First-principles data

r²SCAN+D3(BJ) gives Nb incorporated on the Hf sublattice in orthorhombic HfPdSi in Pnma (substitution level 1/8) a substitution energy of 0.85 eV.
r2SCAN predicts that In incorporated on the Zn sublattice in monoclinic CuZnGaSe3 in Cm (substitution level 1/6) has a substitution energy of 1.41 eV.
SOGGA gives Au incorporated on the Co sublattice in rhombohedral Nb3Mo3CoAl in R3 (substitution level 1/4) (remark: doubtful: it includes the strain energy of another functional's geometry) a substitution energy of -0.28 eV.
r2SCAN gives Se incorporated on the Te sublattice (next to 1 Cu and 2 Pd) in monoclinic PdCuTe4 in P2/m (substitution level 1/32) a substitution energy of 0.04 eV.